Calculated properties

Formula; Space group; System; Functional; Result
ordered Ta0.5Nb0.5MoAl6; Pmmm, No. 47; under uniaxial strain of -3.6% in the [100] direction, other dimensions fixed; r²SCAN; "DOS near E_F (about ±0.4 eV) 0.323 states/eV per atom; energy relative to the unstrained structure 15.51 meV per atom; tension-positive uniaxial stress -9.404 GPa"
ordered HgS0.75Te0.25; I-42m, No. 121; Fmm2-type ordering; PBEsol; "density 7.724 g cm⁻³; average distance from each atom to its closest neighbor 2.584 Å; a-axis length 6.049 Å; lattice constant c 24.12 Å"